First-principles data

tetragonal Co3 Fe3 Ni1 in I4mm by PBEsol → density of electronic states g(E) within roughly 0.2 eV on either side of the Fermi level 0.977 states/eV per atom, spin polarisation of the electronic states near the Fermi level -44.57 %, arithmetic mean of the Voigt and Reuss shear moduli 77.67 GPa, E_Hill 207.3 GPa, stiffness matrix element C11 374.0 GPa, stiffness matrix element C12 82.06 GPa
tetragonal Ru2 Ti3 in P4/mmm, (110) facet, slab thickness = 4.3 Å by r²SCAN+D3(BJ)-ATM → density of electronic states g(E) within roughly 0.2 eV on either side of the Fermi level 0.717 states/eV per atom
hexagonal Ba3 Cr1 N3 in P6_3/m, (0001) facet, slab thickness = 13.5 Å by PBEsol → density of electronic states g(E) within roughly 0.2 eV on either side of the Fermi level 0.280 states/eV per atom
HfNb4N5 in I4/m by HSE06 → density of electronic states g(E) within roughly 0.2 eV on either side of the Fermi level 0.252 states/eV per atom
L12 TiPd3 by LDA → density of electronic states g(E) within roughly 0.2 eV on either side of the Fermi level 0.652 states/eV per atom, average Fermi velocity 1.941 10⁵ m/s
tetragonal Pd2 Ti1 in I4/mmm, (001) facet, slab thickness = 12.9 Å by r²SCAN → density of electronic states g(E) within roughly 0.2 eV on either side of the Fermi level 0.846 states/eV per atom
monoclinic Hf3 S10 V2 in C2/m, isolated sheet, 2L by r²SCAN → density of electronic states g(E) within roughly 0.2 eV on either side of the Fermi level 0.315 states/eV per atom, spin polarisation of the electronic states near the Fermi level 89.81 %, maximum atom-resolved spin moment 1.181 μ_B
Mg2 Rh1, thin (110)-oriented layer, thickness of about 11 Å, with substitution of the outermost Mg by Al by rMS-RPBEl → density of electronic states g(E) within roughly 0.2 eV on either side of the Fermi level 0.588 states/eV per atom